{"formula": "N dangling bond (back-bonded to two Si) near the SiO₂/Si₃N₄ interface", "case": "at a depth of 0.4 Å in amorphous Si₃N₄ from interface 1", "xc": "TASK", "remark": "one site in one model; the glass itself may hold the carrier; the same calculation in HSE06 missed its lab check", "transition level above valence band of amorphous Si3N4 (0/-1) [eV]": 0.32}